{"compound": "Ti3MnPd4", "space_group": "No. 123", "system": "point defect V_Ti^{0} (14-fold site), cell size N_atoms = 32", "method": "GGA-PBEsol", "mean outward shift of the defect site's first shell of neighbours [Å]": -0.053, "largest shift of a host atom [Å]": 0.289}
{"compound": "La4PdAg3", "space_group": "No. 25", "system": "point defect Ag_La^{0} (next to 3 Ag and 4 Pd), cell size N_atoms = 32", "method": "r2SCAN meta-GGA", "mean outward shift of the defect site's first shell of neighbours [Å]": -0.018, "largest shift of a host atom [Å]": 0.272}